Calculated properties

compound; case; theory; O-Hf distance at the transition state, a bond that the reaction breaks, longer of two [Å]; lower bound on the imaginary frequency of the first-order saddle point [cm^-1]
hydroxylated m-HfO2(001) (7.6 bridging OH nm⁻²); etch step *Hf + *OH + HF(g) + H2O(g) → *Hf-F + H2O(g) + H2O(g) (HF turning OH into H2O, with H2O as the proton's relay), 1.06 nm² surface cell; r²SCAN+rVV10; 2.29; 148